Simulation summary

1. excess Ni atom dissolved in methylated organosilicate (SiCOH), one –CH3 per Si, net charge +1, mean of the cells: r2SCAN (remark: the glass is a bond-switching model) Bader net charge qB of Ni at the top of the migration barrier 0.74 e, total spin moment at the transition state (TS) of the hop 1 μ_B, distance from Ni to its nearest atom at the transition state of migration 1.74 angstrom, strain energy of the amorphous host at the migration saddle point 0.70 eV